First-principles data

[r²SCAN] Y2FeNiGe4 (space group Amm2): volume per atom = 17.7 Å3/atom
[GGA-PBEsol] infinite-layer CuSrO2 (space group No. 123): unit-cell edge length a = 3.885 Å, c-axis lattice parameter = 3.423 Å [measured: a = 3.925 Å (synthesised at high pressure and temperature)]
[GGA-PBEsol] HfSnGe2O7 (space group No. 5), neutral interstitial F, 33-atom cell, from the pure elements: ΔEf = -2.03 eV
[r²SCAN] Ni2AuInSb (space group P3m1), (11-20) surface, 4.2 Å film: work function Φ = 4.59 eV
[GGA-PBEsol] Pd3Ca2Sb2 (space group No. 12): θD^el = 231.3 K
[HSE] PdTiP (001) (space group No. 62), 7.3 Å film: near-Fermi-level density of states (DOS, window half-width ≈ 0.2 eV) = 0.465 states/eV per atom
[GGA-PBEsol] PdK2S2 (space group No. 36): θD^el = 237.2 K
[GGA-PBEsol] Co3Ti7 (space group No. 186), neutral Ti vacancy defect (site 2 of 3), 40-atom cell: near-Fermi-level density of states (DOS, window half-width ≈ 0.4 eV) = 1.253 states/eV per atom